DFT results

We ran r2SCAN on an In atom (bonded to 6 O; 2.84 Å from the defect) at interstitial H (charge +1; as a hydroxyl; nearest metals Zn at 2.5 Å, In at 2.8 Å, In at 2.8 Å, Ga at 3.0 Å and In at 3.1 Å) in amorphous InGaZnO4 (cooled at 270 K/ps) (remark: such values missed their lab check, which had only other elements; a learned potential made the glass; the sign means little, as η is near 1) and found that its ¹¹⁵In quadrupolar coupling constant C_Q is -120 MHz and its electric field gradient asymmetry parameter is 0.99. We ran r²SCAN with semicore states on an In atom (bonded to 5 O at 2.03 to 2.25 Å) in indium gallium oxide (amorphous, 3 In per 1 Ga) (defect-free, quenched sample 3) (remark: such values missed their lab check, which had only other elements; a learned potential made the glass) and found that its ¹¹⁵In quadrupolar coupling constant C_Q is 402 MHz. We ran HSE06 on r²SCAN geometries on an In atom (bonded to 5 O; 3.61 Å from the defect) at an O vacancy (charge +2; the missing O was bonded to 2 Ga and 1 Zn; nearest metals Zn at 2.2 Å, Ga at 2.3 Å, Ga at 2.6 Å, Zn at 3.3 Å and Zn at 3.5 Å) in amorphous In-Ga-Zn oxide (In:Ga:Zn = 1:2:1) (remark: such values missed their lab check, which had only other elements; a learned potential made the glass) and found that its ¹¹⁵In quadrupolar coupling constant C_Q is 326 MHz. When an In atom (bonded to 6 O; 2.67 Å from the defect) at interstitial H (charge +1; as a hydroxyl; nearest metals Ga at 2.3 Å, Zn at 2.5 Å, In at 2.7 Å, Ga at 2.7 Å and Zn at 2.8 Å) in a-InGaZnO (In:Ga:Zn = 2:1:1) is calculated with LAK on r²SCAN geometries (remark: such values missed their lab check, which had only other elements; a learned potential made the glass), the ¹¹⁵In quadrupolar coupling constant C_Q is -162 MHz.